DFT results

hexagonal Ni₂AsSb (P6̄m2, no. 187) (at 6 GPa) was studied in optB88-vdW, where its DOS within ~0.2 eV of E_F equals 0.544 states/eV per atom and its ⟨v_F⟩ equals 5.724 10⁵ m/s.
Within r²SCAN, orthorhombic ScPb₂TaO₆ (Pmm2, no. 25) is found to have a cell volume per atom of 13.8 Å^3/atom.
Within rSCAN, trigonal Mo₃Si₅C₈ (P3m1, no. 156) is found to have a DOS within ~0.4 eV of E_F of 0.380 states/eV per atom.
tetragonal Sr₂HfRuO₆ (P4/mmm, no. 123) was studied in SevenNet-0 (machine-learned potential) (remark: without LO-TO splitting), where its highest-frequency Γ mode without LO–TO splitting equals 703 cm-1.
tetragonal CsKBrI (P4mm, no. 99) was studied in PET-OMAD-S (machine-learned potential), where its elastic constant C44 equals 3.82 GPa, its Poisson's ratio (Voigt–Reuss–Hill average) equals 0.262, its v_L (polycrystal) equals 2.293 km s⁻¹, its transverse sound velocity v_t of the polycrystalline aggregate equals 1.302 km s⁻¹ and its elastic Debye temperature θ_D equals 120.2 K.
rhombohedral Sb₁₀Te₃ (R3̄m, no. 166) (-1.5% biaxial strain in the (0001) plane) was studied in LAK, where its DOS within ~0.4 eV of E_F equals 0.191 states/eV per atom.
Within PBE0, rhombohedral Cs₂NaCoF₆ (R3̄m, no. 166) is found to have a magnetic moment per atom of 0.20 Bohr magnetons per atom.
CdSnO2 (Pm) was studied in r²SCAN, where its calculated band gap equals 0.70 eV.